[r2SCAN] SrGaNbO5 (C2/c): ΔE_f = -2.84 eV atom⁻¹
[r2SCAN] Y5NiRh4 (P4/mmm): lightness (L*) = 71, a* coordinate in CIELAB color space = 8, CIE b* = 9, CIELAB chroma C* = 12
[r2SCAN+rVV10] K3NpCl7 (Cm): density-of-states mass of conduction electrons = 21 m_0, 300 K effective density of conduction-band states N_C = 2.4e+21 per cm³, splitting between the lowest CB and the next like-spin CB = 0.00 eV, energy offset to the CBM of the other spin channel = 0.75 eV, density-of-states mass m_d* for holes = 17 m_0, effective valence band density of states (300 K) = 1.7e+21 per cm³
[r2SCAN] RhPd2Bi (P4/mmm): worst-axis resistivity scaling figure of merit ρ_0 × λ = 27.9 ×10⁻¹⁶ Ω m²